compound; space group; system; method; remark; log10 of the nitrogen solubility (atoms per host atom) at 100 °C; log10 of the nitrogen solubility (atoms per host atom) at 400 °C; log10 of the nitrogen solubility (atoms per host atom) at 800 °C
silver; Fm-3m, #225; nitrogen at an interstitial site (N_i), under 1 bar of N2, if no compound forms; r2SCAN+rVV10 on rescaled r2SCAN geometries; the same calculation in r2SCAN missed its lab check on heats of solution; -45.2; -26.9; -18.3
Ni2Al3; P-3m1; interstitial N, under 1 bar of N2, if no compound forms; r2SCAN; "not checked against measurements; the lowest interstitial has a host atom off its site, which may take a high barrier to reach; in the undisturbed crystal it would dissolve less, bind to vacancies more strongly and perhaps move faster"; -12.9; -8.8; -6.8